PBEsol run on (101) surface of α-cristobalite SiO2 with 4.9 Q³ silanols/nm², band of the O-H stretch of weakly hydrogen-bonded OH bonded to Si (the higher in wavenumber of 2 such; 2 modes per cell) at the reacting site before the step Hf-O-H* + ZrCl4 → Hf-O-ZrCl3* + HCl (earlier: HfCl4 binds at O-H and loses Cl as HCl, then H2O replaces the grafted group's Cl with OH, releasing HCl (three times)), cell covering 1.6 square nanometres (remark: not checked against measurements) finished: absolute IR intensity A per cell (E-field perpendicular to the surface) = 13 km/mol